First-principles data

| compound | space group | system | functional | remark | result | expt. |
|---|---|---|---|---|---|---|
| monoclinic SrAsH | No. 11 | +0.8% biaxial strain in the (010) plane | PBEsol | - | calculated energy gap 0.31 eV | - |
| orthorhombic Hf4N4At3Br | No. 42 | - | LAK | doubtful: it includes the strain energy of another functional's geometry | ΔHf -1.75 eV per atom | - |
| rhombohedral lanthanum aluminate | - | +0.8% uniaxial strain along [0001] | HSE06 | - | calculated Eg^dir 5.399 eV | unstrained LaAlO3 (perovskite, R-3c): band gap = 5.6 eV |
| Cs2Ag3H5 | C2/m | - | optB86b-vdW | - | calculated energy gap 1.22 eV | - |
| tetragonal Li4OBrI | No. 107 | - | SevenNet-l3i5 (machine-learned potential) | doubtful: it relaxed to a cell whose proportions differ from the given one's by over 8% | mean atomic volume 18.9 Å³/atom | - |
| Ta4Nb3Ti | P4/mmm | - | r2SCAN | - | D_calc 12.18 g/cc; mean nearest-neighbour distance 2.847 Å; cell length a 3.300 Å; c-axis lattice parameter 13.15 Å; mean distance d_avg of the 8 nearest atoms from the Ti site 2.856 Å | - |
| tetragonal Sc5Ga3N8 (scandium gallium nitride) | No. 99 | - | PET-MAD-S 1.6 (machine-learned potential) | without LO-TO splitting | highest optical phonon frequency at Γ 725 cm⁻¹ | - |
| monoclinic Ga6P3SbAs2 | No. 8 | - | PBEsol+D3(BJ) | - | mean atomic volume 22.0 Å³/atom | - |
| cubic Fr2AgBiCl6 (francium silver bismuth chloride) | No. 225 | - | HSE06+BSE | - | EB of the lowest-lying direct exciton 0.724 eV; energy of the lowest optically active exciton 3.352 eV; BSE refractive index at 589 nm 2.193 | - |
| KIF2 | P63/mmc | -3% biaxial strain in the (10-10) plane | WC | without LO-TO splitting | highest optical phonon frequency at Γ 478 cm⁻¹ | - |
| LaYPd2 | Amm2 | - | r2SCAN | - | electron-phonon interaction constant lambda 0.330; electronic mean free path at T = 300 K 6.758 nm | - |
| orthorhombic ScZrSiGeAs2 | No. 25 | - | r2SCAN-L | - | mean atomic volume 18.7 Å³/atom | - |
| Cs4SiGeS6 | Cm | at 2 GPa | r2SCAN | - | mean atomic volume 31.1 Å³/atom | - |
| tetragonal intermetallic Ti4WPd3 | No. 123 | - | LDA (VWN) | - | calculated energy gap 0.00 eV | - |
| Ta2Ru3 | Fmmm | - | r2SCAN | - | mean atomic volume 15.6 Å³/atom | - |
| tetragonal KNa2BN2 | No. 139 | - | SCAN | doubtful: it includes the strain energy of another functional's geometry | ΔHf -0.66 eV per atom | - |
| rhombohedral CsRbK2CuAs2 | No. 160 | - | MACE-MPA-0 (machine-learned potential) | - | incompressibility 15 GPa | - |
| orthorhombic Fr2Cs2CuBr3 (francium cesium copper bromide) | No. 65 | - | HSE06 | doubtful: it includes the strain energy of another functional's geometry | excess enthalpy over a mechanical mixture of Cmmm Fr4CuBr3 and Cmmm Cs4CuBr3 0.375 meV per atom | - |
| tetragonal CaSr3S4 (calcium strontium sulfide) | No. 123 | +3% biaxial strain in the (100) plane, other dimensions held | r2SCAN+D3(BJ)-ATM | - | E_strain 18.54 meV per atom; mean in-plane normal stress in the tension-positive convention 3.536 GPa | - |
| tetragonal intermetallic LaCuAl2Ga | No. 107 | +3% biaxial strain in the (001) plane, other dimensions held | rMS-RPBEl | - | calculated energy gap 0.00 eV | - |
| monoclinic Sc3BiSeTe5 | No. 8 | - | LDA | doubtful: it includes the strain energy of another functional's geometry | ΔHf -0.99 eV per atom | - |
| tetragonal magnesium orthogermanate | No. 121 | - | AM05 | - | modulus of rigidity (Hill average) 26.48 GPa; VRH-averaged elastic modulus E 70.71 GPa; c11 111.6 GPa; c12 65.74 GPa; c13 62.20 GPa | Mg2GeO4 (spinel, Fd-3m): shear modulus = 110 GPa (single crystal, 298 K) |
| tetragonal MgZn4Se5 (magnesium zinc selenide) | No. 119 | -1.5% biaxial strain in the (001) plane | vdW-DF2 | - | E_strain 2.334 meV per atom; mean in-plane normal stress in the tension-positive convention -0.935 GPa | - |
| tetragonal intermetallic Hf3Ru2Pd | No. 123 | - | r2SCAN | - | D_calc 13.51 g/cc; mean nearest-neighbour distance 2.805 Å; cell length a 3.208 Å; c-axis lattice parameter 10.08 Å; mean distance d_avg of the 8 nearest atoms from the Pd site 2.880 Å | - |